DFT results

* RbCrSe₂ (R3m), (112̄0) facet, t_film = 3.8 Å: PBEsol surface energy γ 0.30 J m-2
* Ti₈ZnSb₂ (C2/m), (001) facet, t_film = 12.7 Å: HSE06 (remark: doubtful: it includes the strain energy of another functional's geometry) surface energy γ 1.59 J m-2